DFT results

interstitial oxygen near the interface between amorphous HfO$_2$ and the underlying amorphous InGa$_3$Zn$_2$O$_8$, 1.0 Å into the amorphous InGa3Zn2O8 from interface 2, bonded to 1 Hf + 1 In + 2 O at charge +2, bonded to 2 Hf + 1 In at charge -2 by TASK (remark: one site in one model; a metastable level in HSE06; the glass itself may hold the carrier; the defect moves or rebonds away from this site; the same calculation in HSE06 missed its lab check) => ε(0/-1) − E$_{VBM}$, a-InGa$_3$Zn$_2$O$_8$ 2.01 eV
N_O defect near the interface between amorphous Al$_2$O$_3$ and the amorphous InGa$_3$Zn$_2$O$_8$ beneath it, 2.5 Å into the amorphous InGa3Zn2O8 from interface 1, at a site bonded to 2 Ga + 2 Zn by r²SCAN (remark: one site in one model; the glass itself may hold the carrier; includes a wider rearrangement of the stack; not converged with the cell's size; an unsure charge correction; the same calculation in HSE06 missed its lab check) => ε(+5/-1) − E$_{VBM}$, a-InGa$_3$Zn$_2$O$_8$ 1.27 eV